Compound & System & Theory & Remark & Absolute difference in E_vac between the top and bottom surfaces [eV] \\
\hline
freestanding ZrO₂ membrane with (111) faces and 5 cation layers, derived from the centrosymmetric Pbcn polymorph & Miller indices referred to a 5.0 × 5.6 × 5.2 Å cell, 1 HF adsorbed per 48 Å² surface cell on each side & r2SCAN+rVV10 & not checked against measurements; the Pbcn crystal isn't quite a minimum; it may have no barrier to the lower form; sensitive to the arrangement of H; only metastable & 0.55 \\
free-standing (010) slab of monoclinic (P21/c) Hf₀.₅Zr₀.₅O₂ with 6 cation layers & alternating Hf/Zr layers, 2 substitution(s) of 2 F for one O per 27 Å² cell on each side & LDA on r2SCAN+rVV10 geometries & not checked against measurements & 0.75 \\